Computed values

DD-r2SCANH+SOC run on K₂CaZnF₆ [Fm3̄m] finished: calculated band gap = 11.53 eV
LAK run on Ba₂YAlO₅ [Imma] finished: calculated band gap = 3.50 eV
HSE06 run on Bi₂Si₂O₇ [C2/m], at p = 3 GPa finished: calculated band gap = 3.56 eV
r²SCAN run on PbGe₄C [P3m1], lattice parameters set to SnGe₄C values finished: calculated band gap = 0.00 eV